First-principles data

crystal	symmetry	method	remark	energy of mixing from Zn2SSe and Mg2SSe in the P-4m2 structure [meV/atom]
MgZnSSe	I212121	PBE+D3(BJ)	doubtful: the cell isn't fully relaxed	13.97